When the (O_As–N_As) defect complex in GaAs (charge 0, spin 1/2, about Cs symmetry, nucleus: As with 4 Ga at 2.44 to 2.55 Å, 2.55 Å from the atom with the most spin, mean of 2 alike) is calculated with HSE06 (remark: this charge is never the stable one; the isotropic part lacks core polarization; in a test radical the isotropic part was over 25% off the all-electron value), the A_iso(⁷⁵As) is 160 MHz and the ⁷⁵As anisotropic hyperfine constant b (A∥ = a + 2b) is 22.7 MHz.